Simulation summary

At the DFT (r2SCAN) level, In₃PdBa in Cmcm shows a bulk modulus B0 of 52 GPa. At the DFT (r2SCAN) level, Ti₃Cu₃S₈ in R3̄m shows a ρ_calc of 3.97 g/cm³, an energy relative to competing phases of 10 meV/atom, a cohesive energy of 4.60 eV per atom and a total DOS at the Fermi energy of 0.37 per eV per atom. At the DFT (r2SCAN) level, the (311) facet of G-phase Co₁₆Ta₆Ge₇ shows a surface formation energy of 2.39 J m-2. According to DFT (r2SCAN), Ti3Zn2Ga in P4/mmm has a formation energy of -0.35 eV per atom. At the DFT (r2SCAN) level, FeGe in C2/m shows a rigidity modulus of 67 GPa and an E of 168 GPa. According to r²SCAN+rVV10, the (101) facet of Cs₂N₃Cl in P4/mbm has a surface formation energy of 0.30 J m-2. According to r²SCAN+DMFT at 600 K, paramagnetic, ZnTi₄N₂ in Cmcm (double counting: following, bands: r2scan, kelvin: 600) has a band gap of the paramagnetic state from DMFT of 0.0 eV, a m*/m_band (DMFT) of 1.16, a Sommerfeld constant per formula unit calculated within DMFT of 6.1 mJ/(mol K²), a long-time local moment from DMFT of 0.11 μ_B and a DMFT instantaneous local magnetic moment of 1.575 μ_B. According to DFT (r2SCAN), Mo₇Ta in Immm has a bulk modulus B0 of 265 GPa. At the r²SCAN+rVV10 level, BiSb2Te4 in R-3m shows a ρ_calc of 6.96 g/cm³, an energy relative to competing phases of 78 meV/atom, a cohesive energy of 2.69 eV per atom and a total DOS at the Fermi energy of 0.49 per eV per atom. At the DFT (r2SCAN) level, Ru₂Mg₂O₇ in I4₁22 shows a magnetic moment of 0.00 μB per atom. At the DFT (r2SCAN) level, ZnHf₃O in Cmcm shows a magnetic moment of 0.00 μB per atom. According to DFT (r2SCAN), CuInSiS4 in I-4 has a magnetic moment of 0.00 μB per atom. At the DFT (r2SCAN) level, Ag3PSe4 in Pmn21 shows a cell volume per atom of 24.4 Å3/atom. According to DFT (r2SCAN), the (112) surface of In2GeSe in P-4m2 has a surface formation energy of 0.47 J m-2. At the DFT (r2SCAN) level, the (0001) facet of rhombohedral Al₄C₃ shows a surface formation energy of 1.22 J m-2. At the r²SCAN+rVV10 level, the (133̄) facet of AlGaTe₃ in Cc shows a surface formation energy of 0.51 J m-2.